When monoclinic Ga₂SbAs (Cm) is calculated with PET-OMat-S (machine-learned potential), the alloy formation enthalpy from the P63mc parent compounds GaAs and GaSb is 26.41 meV/atom.
When monoclinic Ga₄Sb₃As (Cm) is calculated with hybrid DFT (HSE06) (remark: doubtful: it includes the strain energy of another functional's geometry), the alloy formation enthalpy from the P63mc parent compounds GaAs and GaSb is 25.59 meV/atom.